Calculated properties

Formula	Space group	Case	Method	Remark	Result
ScIn2GaAl3N7	Cm	-	MACE-MPA-0 (machine-learned potential)	-	atomic volume 12.7 Å3/atom
tetragonal Ti₂MnIn	No. 123	Tl_In center, 1 in 8	v2-sregTM	-	electronic density of states near the Fermi level (within about 0.4 eV) 0.572 states/eV per atom
rhombohedral AgTlO₂	No. 166	(11-20) surface, 8.6 Å film	HSE06 hybrid DFT	doubtful: this k-mesh is coarse for a metal	VBM depth below vacuum 5.85 eV
tetragonal Zr₂AgIn	No. 123	Pd_Ag center, 1 in 8	r2SCAN+SOC	doubtful: it includes the strain energy of another functional's geometry	substitutional energy -1.11 eV
Sr2Pd4PAs3	P-4m2	-	vdW-DF2	-	electronic density of states near the Fermi level (within about 0.4 eV) 0.562 states/eV per atom
trigonal Mg₃Cd₂ZnSe₆	No. 156	neutral V_Cd center (site 2 of 2), 48-atom cell	DD-RSH-CAM	-	calculated widest band gap in the vicinity of the Fermi level 1.831 eV; calculated HOMO-LUMO energy gap ΔEHL 0.360 eV; total magnetic moment per cell 2 μB; highest spin magnetic moment among all atomic sites 0.362 μB
orthorhombic Fe₉AlGa₂	No. 71	-	GGA-PBEsol	-	average distance between Al and its 8 nearest neighbours 2.455 Å
CdHgZn2Te4	Cm	(010) surface, 6.6 Å film	r2SCAN meta-GGA	-	E_vac − E_CBM 3.53 eV
triclinic SrLaO	No. 2	neutral V_La center (site 2 of 2), 36-atom cell	GGA-PBEsol	-	electronic density of states near the Fermi level (within about 0.4 eV) 0.926 states/eV per atom
monoclinic HfSnPtSe₆	No. 8	neutral V_Se center (next to 1 Hf and 2 Sn), 27-atom cell, from the pure elements	r2SCAN+D3(BJ)	-	defect formation enthalpy ΔHf 2.07 eV
monoclinic Sr₂Zr₃O₈	No. 12	(110) surface, 5.6 Å film	GGA-PBEsol	-	E_vac − E_CBM 1.98 eV
orthorhombic Rb₂GeClBr₃	No. 71	(100) surface, 12.9 Å film	DFT-LDA	doubtful: it includes the strain energy of another functional's geometry	E_surf 0.20 J m-2